{"formula": "CaS2", "sg": "Immm", "xc": "LDA", "formation energy per atom [eV per atom]": -1.47}